First-principles data

crystal  case  theory  remark  O K-edge absorption cross section at the 1st of 3 peaks [Mb]  oxygen K-edge photoabsorption cross section at peak 2 of 3 [Mb]  maximum cross-section of the 3rd of 3 peaks in the O K-edge absorption spectrum [Mb]
amorphous InGaZnO4 quenched at 270 K/ps  O atom (neighbours Ga at 1.81 Å (which has 4 O), In at 2.07 Å (6 O), In at 2.26 Å (6 O)), pristine, quenched model 1, 1 eV broadening, energies calibrated against the measured ZnO peak  r²SCAN with half a core hole  not checked against measurements; a learned potential made the glass  0.97  0.86  0.82